Computed values

[r2SCAN] tetragonal CaAg₅F₈ (I-4): ⟨q_Bader⟩(Ag) = 0.86 e, ⟨q_Bader⟩(Ca) = 1.68 e, ⟨q_Bader⟩(F) = -0.74 e
[r2SCAN] monoclinic Ag₃PbBr₂F₆ (C2/m): μ_Br = 0.11 Bohr magnetons
[r2SCAN] tetragonal Ti₂WSn (P4/mmm): interband ε_2 at 0.5 eV = 42, interband ε_2 at 0.75 eV = 36, interband ε_2 at 1 eV = 31, interband ε_2 at 1.25 eV = 33, interband ε_2 at 1.5 eV = 32, interband ε_2 at 2 eV = 26
[r2SCAN] tetragonal La₅Sc₄Au₄ (I4/m): bulk elastic modulus = 51 GPa